First-principles data

KMgSb (P4/nmm, no. 129) by DFT-PBEsol => formation energy per atom -0.60 eV atom⁻¹
YScInN$_{3}$ (P3m1, no. 156), biaxially strained by -2.25% in the (10-10) plane by DFT-r2SCAN (remark: without LO-TO splitting) => highest Γ-point phonon frequency 627 1/cm
HfAgZnIn (P4mm, no. 99) by DFT-PBEsol => average volume per atom 18.1 Å³ per atom
tribarium diphosphide (Ba$_{3}$P$_{2}$) (P-3m1, no. 164) by rev-vdW-DF2 => average volume per atom 36.5 Å³ per atom
KCoO$_{2}$ (P4/nmm, no. 129) by HISS (remark: not the ground state) => maximum local spin moment 2.972 μ_B
Heusler MnCo2Sb (Fm-3m) by revTPSS => total magnetic moment per atom 1.50 Bohr magnetons per atom
Ba4MgZn3Ge4 (I-42m) by DFT-r2SCAN => density of states within about 0.4 eV of the Fermi energy 0.151 states/eV per atom
MgVI$_{4}$ (R-3m, no. 166), +1.2% uniaxial strain parallel to [11-20] by HSE06+D3(BJ) => average volume per atom 31.5 Å³ per atom
TaNbN (P-3m1, no. 164) by LAK => density of states within about 0.2 eV of the Fermi energy 0.478 states/eV per atom
Cs$_{3}$Rb$_{3}$Au$_{4}$I$_{2}$ (C2/m, no. 12) by DFT-PBEsol => shear sound speed (polycrystalline) 0.952 km/s, elastic Debye temperature θ$_{D}$ 88.29 K
CaAuSb (P6$_{3}$mc, no. 186) by DFT-HSE06 => density of states within about 0.2 eV of the Fermi energy 0.010 states/eV per atom
Al$_{2}$VAsO$_{8}$ (F-43m, no. 216) by AM05 => calculated band gap 2.33 eV
Hf$_{2}$Cr$_{3}$Mn (R-3m, no. 166), +3.6% uniaxial strain parallel to [11-20] by DFT-HSE06 => average volume per atom 14.3 Å³ per atom
Rb$_{2}$KTlI$_{4}$ (P2/m, no. 10) by PET-MAD-S 1.6 (machine-learned potential) => B$_{0}$ 12 GPa
LaHfP$_{2}$ (R-3m, no. 166) by DFT-r2SCAN => formation energy per atom -1.61 eV atom⁻¹
Pb2CrO4 (I4/mmm) by PBEsol+SOC => total magnetic moment per atom 0.28 Bohr magnetons per atom